Simulation summary

- bare (110) face of GaAs, Ru atom (bonded to 4 O, and to As of the surface) of intact adsorbed RuO4, coverage 0.74 per nm²: PBEsol ΔSCF on r2SCAN+rVV10 geometries (remark: not checked against measurements; partly dissociated, with a bond stretched by over 18%; a bond of the surface opens; less sure, as electrons probably drifted into a level that the hole pulls down; less sure for a transition metal in a compound) core-level Ru 3d5/2 binding-energy shift (relative to Ru bonded to 4 O in gaseous RuO4) -7.04 eV
- Si₂N₂O, N primary knock-on atom (PKA), sinoite structure, axes c < b < a, bonded to 3 Si, 200-atom cell at 0 K, kicked about 3° off [001], 63° from pointing at a bonded neighbour, on a line that passes 0.2 Å from the N atom 4.8 Å ahead: r2SCAN molecular dynamics greatest kinetic energy of any other atom (after a recoil of 11.9 eV) 0.7 eV, greatest kinetic energy of any other atom (after a recoil of 14.3 eV) 1.1 eV, greatest kinetic energy of any other atom (after a recoil of 17.2 eV) 1.4 eV, greatest kinetic energy of any other atom (after a recoil of 20.6 eV) 2.7 eV, greatest kinetic energy of any other atom (after a recoil of 24.8 eV) 4.9 eV, greatest kinetic energy of any other atom (after a recoil of 29.7 eV) 7.9 eV
- the reaction (CH3)2NNH2* → N(CH3)2* + NH2* on Ir(111) precovered with 1.9 hfac per nm², 1.61 nm² cell, hfac: hexafluoroacetylacetonate: r2SCAN+rVV10//rev-vdW-DF2 (remark: the same calculation in rev-vdW-DF2 missed its lab check on clean surfaces' barriers) activation barrier from the adsorbed reactant 0.48 eV
- polar orthorhombic (Pca21) Hf₀.₅Zr₀.₅O₂ with Se on 6.25% of the anion sites, stress-free, one quasi-random Hf16Zr16O60Se4 cell: r2SCAN+rVV10 (remark: not checked against measurements) mean optical permittivity 5.53
- nitrided SiO₂ on the (0001) and (000-1) faces of 4H-SiC, Al on Si's site with added H (charge 0; 1.5 Å into the 4H-SiC from the interface at the Si face (0001) of 4H-SiC; nearest its centre are C at 0.9 Å, H at 2.0 Å and Al at 2.0 Å) in a stack: PBEsol on HSE06 geometries (remark: atoms' shifts narrowly missed their lab check; one small model of the interface) initial-state Si 2p binding-energy shift caused by the defect (one atom 4.7 Å from the defect's centre) -0.07 eV, initial-state C 1s binding-energy shift caused by the defect (one atom 4.9 Å from the defect's centre) 0.13 eV
- HfAl₂O₅ (amorphous), reaction Al-O + HCl → Al-Cl + H-O of one molecule with one Al-O bond, at one 1.99 Å bond picked for a low transition state, with the attacked Al bonded to 5 O, and the leaving O to 2 Al and 1 Hf at angles of 86° and 130° to the bond: r2SCAN+rVV10 (remark: a learned potential made the glass; other bonds change too; the molecule falls apart with no barrier) zero-point correction to the reaction energy (from the free gas and the empty glass) 0.18 eV
- amorphous 2:1:1 indium-gallium-zinc oxide, O atom (bonded to 3 In and 1 Ga; 3.71 Å from the defect) at interstitial H (charge -1; as H on metal; nearest metals In at 1.8 Å, Ga at 1.9 Å, Ga at 2.7 Å, Ga at 3.2 Å and In at 3.2 Å): HSE06 on r2SCAN geometries (remark: such values missed their lab check; a learned potential made the glass; the structure isn't a minimum in HSE06; usually not the lowest form at this charge; includes a lasting rearrangement of the glass) quadrupole coupling C_Q of ¹⁷O 1.72 MHz
- reaction Mo(N(CH3)2)4* → Mo(CH3NCH2)(N(CH3)2)3* + H* on Si-terminated tetragonal MoSi2(112) precovered with 19.4 Mo per nm², 1.65 nm² cell: harmonic transition-state theory on rev-vdW-DF2 (remark: this method missed its lab check on clean surfaces' barriers; may be too fast, as any rise to the separated fragments isn't counted) log10 of the forward rate constant in s⁻¹ (200 °C) 11.2, log10 of the forward rate constant in s⁻¹ (300 °C) 11.5, log10 of the forward rate constant in s⁻¹ (400 °C) 11.8, log10 of the reaction probability per collision from the gas (300 °C) 0.0
- α-cristobalite SiO2(101) with 4.9 single silanols per nm², band of the bend of OH bonded to Hf (mixed with the torsion of OH bonded to Hf; one mode per cell) at the reacting site after the step O-HfBr3* + H2O → O-HfBr2(OH)* + HBr (earlier: HfBr4 binds at O-H and loses Br as HBr), 1.6 nm² cell: rev-vdW-DF2 (remark: not checked against measurements; the product may have lower forms; less sure, as it couples to atoms that were held) infrared intensity (per cell, field normal to the surface) 55 km/mol
- cubic Mo₃Al intermetallic (Pm3̄n, cubic), interstitial Ar (Arᵢ) diffusion, at the highest saddle for diffusion in three dimensions, Ar next to 1 Al and 4 Mo: r²SCAN shortest Ar-Al distance 2.10 Å, shortest Ar-Mo distance 2.20 Å, distance of Ar from the nearest ideal Al site 1.48 Å, length of Ar's hop 1.33 Å
- pre-reactive complex for the protonolysis reaction RhCl₃F₃ + HCl → RhCl₄F₂ + HF in the gas phase, quartet: ωB97X-D3(BJ) Rh-F distance (bond that the reaction breaks) 2.09 Å, Rh-F Mayer bond order (bond that the reaction breaks) 0.33, H-Cl distance (bond that the reaction breaks) 1.77 Å, H-Cl Mayer bond order (bond that the reaction breaks) 0.30, Rh-Cl distance (bond that the reaction forms) 3.71 Å, Rh-Cl Mayer bond order (bond that the reaction forms) 0.04
- AlN(101̄0) with 1 ML of NH₂ on Al and 1 ML of H on N (1 ML = one per top-layer atom of that element), surface N atom (bonded to 2 H and Al, and to Si of the adsorbate; 0.1 Å above the adsorbate-free surface's top heavy atom; one of 2 alike) beside intact adsorbed SiCl4, coverage 1.08 per nm²: r2SCAN+rVV10 bond length N-H 1.02 Å, bond length N-Al 1.91 Å, bond length N-Si (to the adsorbate) 1.98 Å
- reaction Rh(hfac)(a) + H(a) → Rh(a) + Hhfac(a) on Rh(100), Hhfac: hexafluoroacetylacetone (enol), hfac: hexafluoroacetylacetonate: rev-vdW-DF2 Rh-O distance in the transition state (breaking bond) 2.62 Å, O-H distance in the transition state (forming bond) 1.44 Å, magnitude of the transition state's imaginary frequency (rigid slab) 988 cm-1, net Bader charge on the adsorbate in the transition state -0.82 e, zero-point correction to the forward barrier -0.07 eV
- monoclinic ZrO2 (P21/c), Ga on Zr's site next to interstitial F, charge -1, spin 1/2, about C1 symmetry, nucleus: Ga with 4 O at 1.90 to 1.97 Å, part of the defect, 3.56 Å from the atom with the most spin: HSE06 (remark: this charge is never the stable one) quadrupole coupling eQVzz/h of ⁶⁹Ga 23.6 MHz, field-gradient asymmetry η 0.16, net spin on the atom (in its Voronoi cell) 0.000 electrons
- clean Mo(110), band of the symmetric Mo-C stretch of CH3 bonded to three Mo (one mode per cell) at the reacting site after the step NMe2* → NMe* + CH3* (earlier: NMe2 is adsorbed alone), 1.1 nm² cell: r2SCAN+rVV10 (remark: the product may have lower forms) mean length of the stretching bonds 2.353 Å, Cartesian force constant between the bond's two atoms (along the bond) 3.5 eV/Å², share of the named motion in the band 75 %
- gaseous Fe(iPr-amd), name: (N,N'-diisopropylacetamidinato)iron: binary-encounter-Bethe (BEB) theory on G0W0 levels//ωB97X-D3(BJ) (remark: not checked against measurements; a ground state's spin is unsure) total electron-impact ionization cross section at 8 eV 0.540 Å², total electron-impact ionization cross section at 10 eV 1.47 Å², total electron-impact ionization cross section at 12 eV 2.55 Å², total electron-impact ionization cross section at 15 eV 5.44 Å², total electron-impact ionization cross section at 20 eV 11.8 Å², total electron-impact ionization cross section at 30 eV 21.2 Å²
- amorphous In-Ga-Zn oxide (In:Ga:Zn = 3:2:1), Ga atom (neighbours O at 1.81, 1.88 and 1.92 Å; H at 1.53 Å; nearest metal Zn at 2.75 Å; 1.53 Å from the defect) at an O vacancy with two H 2.1 and 4.1 Å away (charge +2; as one H on metal and a hydroxyl; the missing O was bonded to 1 In and 2 Ga; the metals nearest to the vacant site are Ga at 2.4 Å, In at 2.5 Å, Ga at 2.6 Å, In at 3.2 Å and In at 3.3 Å): r²SCAN (remark: not checked against measurements; a learned potential made the glass; without the cell's charged background, about 0.2 eV higher per unit of positive charge; with the core hole its sign may differ) initial-state Ga 1s binding-energy shift (relative to its element's mean in the defect-free film) 0.15 eV, initial-state Ga 1s binding-energy shift (relative to the same atom without the defect) -0.16 eV
- hydroxylated alpha-Al₂O₃ (0001) carrying 15.3 × 10¹⁴ bridging OH/cm², band of the Ti-O stretch of O bonded to two Al and Ti (mixed with the Al-O stretch of O bonded to two Al and Ti; one mode per cell) at the reacting site after the step O-SiMe3* + TiCl4 → O-TiCl3* + SiMe3Cl (earlier: SiMe3(NMe2) binds at O-H and loses NMe2 as HNMe2), 1.4 nm² cell: r2SCAN+rVV10 (remark: not checked against measurements; the product may have lower forms) infrared intensity (per cell, field normal to the surface) 98 km/mol
- ZrSiO4 (I41/amd), La on Zr's site next to a vacancy of O, charge +2, spin 1/2, about C1 symmetry, nucleus: O with 1 Si at 1.65 Å and 2 Zr at 2.12 to 2.88 Å, with the most spin: DD-PBE0 on HSE06 geometries (remark: the defect's images may have set the spin's place) isotropic ¹⁷O hyperfine coupling a -55.3 MHz, axial ¹⁷O hyperfine coupling b (A∥ = a + 2b) -95.3 MHz, quadrupole coupling eQVzz/h of ¹⁷O -9.89 MHz, net spin on the atom (in its Voronoi cell) 0.587 electrons
- Mn diffusion along the Σ9 (111)/(-1-15)[1-10] asymmetric tilt grain boundary in fcc Cu: PBEsol (remark: the same calculation in r2SCAN missed its lab check; metastable, as the host can rebuild around the defect; may depend on the cell's width) migration barrier of the Mn interstitial or interstitialcy (along [1-10]) 0.90 eV, migration barrier of the Mn interstitial or interstitialcy (along [11-2]) 2.04 eV
- V_O–F pair near the Al₂SiO₅/GaN(0001) heterointerface, 1.1 Å into the amorphous Al2SiO5 from interface 2, the N face, (000-1), of GaN against Al2SiO5: HISS (remark: one site in one model; not checked against measurements) binding energy (positive if bound) relative to a free F atom (charge +1 before and after) 6.93 eV, binding energy (positive if bound) relative to a free F atom (Fermi level at the CBM of GaN) 5.07 eV
- nickel interstitial in amorphous ZnSnO₃, charge +2, mean over cells' lowest sites: r²SCAN (remark: a learned potential made the glass) Bader charge of Ni 1.27 e, net spin moment 2 μB
- RhSi (Pnma), W on Si's site: optB86b-vdW on r2SCAN geometries (remark: not checked against measurements) solution energy (against bulk W and bulk Si) 3.46 eV
- IrSi (Pnma), I migration by the interstitial mechanism, at rest I takes a site of Si and pushes that atom out: r2SCAN+rVV10 on rescaled r2SCAN geometries (remark: not checked against measurements; the lowest interstitial has a host atom off its site, which may take a high barrier to reach; the small cell strains the interstitial, raising its energy; the small cell strains the saddle, raising its energy; a lower path may have been missed; reaching this path from the most stable site may cost more) migration barrier for diffusion within the (100) plane (without zero-point energy) 3.08 eV, migration barrier for diffusion within the (100) plane (with zero-point energy from r2SCAN) 3.08 eV